First-principles data

According to r2SCAN, Ga3PdEu in Cmcm, No. 63 has a ρλ along the worst axis of 24.8 ×10⁻¹⁶ Ω m².
According to r2SCAN, La2Pt4Ga3P in P-4m2 has a ρλ along the worst axis of 83.2 ×10⁻¹⁶ Ω m².
At the r2SCAN+rVV10 level, GaZnSr4 in P4/mmm, No. 123 shows a ρλ along the worst axis of 51.3 ×10⁻¹⁶ Ω m² and a spin polarization of the current of 3 %.
At the r2SCAN level, Sc8CO4N3 in R-3m, No. 166 shows a ρλ along the worst axis of 13.9 ×10⁻¹⁶ Ω m².
According to r2SCAN, Ir3Rh13 in Amm2, No. 38 has a ρλ along the worst axis of 7.96 ×10⁻¹⁶ Ω m².
At the r2SCAN level, Al2GaPtBa in I4mm, No. 107 shows a ρλ along the worst axis of 20.8 ×10⁻¹⁶ Ω m².
At the r2SCAN level, InCuCa4 in C2/c, No. 15 shows a ρλ along the worst axis of 34.8 ×10⁻¹⁶ Ω m².
According to r2SCAN+rVV10, TaNiTe5 in Cmcm has a ρλ along the worst axis of 119 ×10⁻¹⁶ Ω m².
At the r2SCAN level, Cu11NiY in C2/m, No. 12 shows a ρλ along the worst axis of 15.2 ×10⁻¹⁶ Ω m².
According to r2SCAN, Ga2ZnRh4Fe in P4/mmm, No. 123 has a ρλ along the worst axis of 26.6 ×10⁻¹⁶ Ω m² and a spin polarization of the current of 46 %.
At the r2SCAN level, Cd3La4Li in I4/mmm, No. 139 shows a ρλ along the worst axis of 19.8 ×10⁻¹⁶ Ω m² and a spin polarization of the current of -22 %.
According to r2SCAN, Zn4Rh5Ni in P4/mmm, No. 123 has a ρλ along the worst axis of 15.9 ×10⁻¹⁶ Ω m² and a spin polarization of the current of 13 %.
At the r2SCAN level, CaCu3S3 in R-3 shows a ρλ along the worst axis of 58.6 ×10⁻¹⁶ Ω m².
At the r2SCAN level, HfSc in R-3m, No. 166 shows a ρλ along the worst axis of 101 ×10⁻¹⁶ Ω m².
At the r2SCAN level, TaWSi4 in C2/m shows a ρλ along the worst axis of 28.6 ×10⁻¹⁶ Ω m².
According to r2SCAN, BiNb2Ti4 in C2, No. 5 has a ρλ along the worst axis of 37.7 ×10⁻¹⁶ Ω m².
According to r2SCAN, AlRhCoY2 in Imm2, No. 44 has a ρλ along the worst axis of 52.5 ×10⁻¹⁶ Ω m².
At the r2SCAN+rVV10 level, Sn2La6TeSe3 in C2/m, No. 12 shows a ρλ along the worst axis of 33.0 ×10⁻¹⁶ Ω m².
According to r2SCAN, Zn2CoSc in Cmcm, No. 63 has a ρλ along the worst axis of 22.0 ×10⁻¹⁶ Ω m².
According to r2SCAN, AlGa4Au3Ba2 in P-4m2, No. 115 has a ρλ along the worst axis of 36.1 ×10⁻¹⁶ Ω m².
At the r2SCAN level, CaTaNbIr2 in I-4m2 shows a ρλ along the worst axis of 19.3 ×10⁻¹⁶ Ω m².
According to r2SCAN, In2Pd3Sr in P63/mmc, No. 194 has a ρλ along the worst axis of 21.3 ×10⁻¹⁶ Ω m².
At the r2SCAN level, NiZr4Si in I422, No. 97 shows a ρλ along the worst axis of 16.9 ×10⁻¹⁶ Ω m².
At the r2SCAN level, LaCuZn in P-6m2 shows a ρλ along the worst axis of 17.8 ×10⁻¹⁶ Ω m².
At the r2SCAN level, Al5Rh4Fe in P4/mmm, No. 123 shows a ρλ along the worst axis of 30.7 ×10⁻¹⁶ Ω m².
According to r2SCAN, MnVB in P-62m, No. 189 has a ρλ along the worst axis of 37.4 ×10⁻¹⁶ Ω m².
At the r2SCAN level, Au2AgCa4 in Cm, No. 8 shows a ρλ along the worst axis of 30.9 ×10⁻¹⁶ Ω m².
At the r2SCAN level, Ni3Fe2 in C2/m, No. 12 shows a ρλ along the worst axis of 11.1 ×10⁻¹⁶ Ω m² and a spin polarization of the current of 77 %.
At the r2SCAN level, Sn4CuNiSr2 in Amm2, No. 38 shows a ρλ along the worst axis of 29.9 ×10⁻¹⁶ Ω m².
At the r2SCAN level, TiSc5 in Cmmm, No. 65 shows a ρλ along the worst axis of 35.5 ×10⁻¹⁶ Ω m² and a spin polarization of the current of -29 %.
According to r2SCAN, InPt2Ba in P63/mmc, No. 194 has a ρλ along the worst axis of 68.8 ×10⁻¹⁶ Ω m².
According to r2SCAN, AlZrPd2 in P63/mmc, No. 194 has a ρλ along the worst axis of 15.4 ×10⁻¹⁶ Ω m².